Simulation summary

| compound | case | method | remark | principal value of A(⁶⁹Ga) closest to zero [MHz] | ⁶⁹Ga A-tensor eigenvalue of intermediate magnitude [MHz] | largest-magnitude principal value of the ⁶⁹Ga hyperfine tensor [MHz] |
|---|---|---|---|---|---|---|
| wurtzite GaN | manganese–beryllium defect pair (Mn_Ga–Be_Ga), charge +1, spin 1, about Cs symmetry, nucleus: Ga with 4 N at 1.92 to 2.04 Å, 3.19 Å from the atom with the most spin, mean of 2 alike | HSE06 hybrid DFT | the isotropic part lacks core polarization | 26.4 | 26.6 | 33.4 |